At the DFT (PBEsol) level, CdTl4P4S (R3m) (at 0.5 GPa) shows a volume per atom of 27 A^3/atom.
At the DFT (PBEsol) level, magnesium cadmium telluride (MgCdTe2) (R3m) shows a volume per atom of 34 A^3/atom.